First-principles data

With PBE+D3(BJ), we obtain for K2AlInTe4 (space group I-42m) a compression modulus of 22 GPa.
Calculations on a neutral Al-on-Cu antisite in Ti2CuAl (space group Pmmm) (32-atom cell) with DFT (PBEsol) yield an average outward movement of the atoms coordinating the defect site of 0.023 Å and a largest host-atom relaxation distance of 0.071 Å.
With rev-vdW-DF2, we obtain for Bi_{Te} in Cd4Se3Te (space group P4/mmm) (1-in-4 replacement) a DOS near E_F (about ±0.4 eV) of 0.326 states/eV per atom.
With DFT (PBEsol), we obtain for O substituting for N (next to 3 Mo and 3 V) in VTiMo2N4 (space group P-3m1) (6.25% O) a cell parameter a of 2.817 Å, a unit cell dimension c of 10.96 Å, an average of the 6 shortest interatomic distances from the doping site of 2.175 Å and a lattice volume change on a per-atom basis of 0.306 %.